Computed values

compound & symmetry & system & theory & result \\
\hline
Mg3Zn2O5 & R-3m & -1.6% biaxial strain in the (0001) plane & DFT-PBEsol & elastic strain energy 5.908 meV atom⁻¹; average in-plane stress (σxx + σyy)/2 (tensile > 0) -6.256 GPa \\
CsCl-type CoAl & - & [110]–[001] shear strain: +2.4% & PET-MAD-S 1.6 (machine-learned potential) & elastic strain energy 3.203 meV atom⁻¹; shear stress σs 3.851 GPa \\